{"formula": "clean monoclinic HfO2(001) slab", "case": "surface O atom (bonded to 2 Hf, and to Si of the adsorbate; 0.5 Å below the adsorbate-free surface's top heavy atom) beside intact adsorbed Si(OEt)4, adsorbate coverage of 0.95 per nm²", "xc": "r²SCAN ΔSCF on r²SCAN+rVV10 geometries", "remark": "its lab check passed, but had no case like this; the surface is metastable, as it has a lower form; partly dissociated, with a bond stretched by over 18%; at best metastable, as a reacted form is lower", "BE(O 1s) relative to E_vac of the surface prior to adsorption (single-line experimental calibration) [eV]": 536.38, "O 1s binding energy shift relative to the substrate peak [eV]": 0.33, "O 1s core-level shift excluding final-state screening, relative to the same line of the substrate [eV]": -0.16, "final-state term of ΔE_B(O 1s) relative to the substrate peak [eV]": 0.49}